Simulation summary

Formula & Space group & System & Method & Cell volume per atom [Å^3/atom] \\
\hline
rhombohedral Hf₂V₃Rh & R3̄m & (0001) biaxial strain, ε = -0.5% & DFT-PBEsol & 16 \\
tetragonal BaLaAlO₄ & I4mm & - & vdW-DF-cx & 14 \\